Calculated properties

With r2SCAN meta-GGA, we obtain for Ni4Cd3Si (P4/mmm) (at 9 GPa) a DOS near E_F (about ±0.2 eV) of 0.374 states/eV per atom.
Calculations on SnZrS2Se2 (P3m1) (ε_biax = -2.4% in the (0001) plane) with HSE06@PBE yield a calculated band gap of 1.07 eV.
With DFT (PBEsol), we obtain for AuCaSb (P6_3mc) (ε_biax = +1.6% in the (10-10) plane) an E_strain of 3.344 meV atom⁻¹ and a mean in-plane normal stress in the tension-positive convention of 1.407 GPa.
Calculations on VSi2C3 (Cm) with MN15-L yield a total magnetic moment per atom of 0.17 μB/atom.
Calculations on MoCo2IrSi5 (Cm) with DFT-LDA (remark: doubtful: it includes the strain energy of another functional's geometry) yield an enthalpy of formation of -0.49 eV per atom.
Calculations on Ni2CuSe6 (C2/m) (+2% uniaxial strain along [010]) with DFT (PBEsol) (remark: doubtful: the k-mesh, or the interpolation on it, may be too coarse) yield a V/N of 17.5 Å³ per atom.
Calculations on BiPtLaO (P4/nmm) with TM yield a DOS near E_F (about ±0.2 eV) of 0.472 states/eV per atom.
Calculations on MgHfN2 (P3m1) with B3PW91 yield a calculated E_g (direct) of 4.811 eV.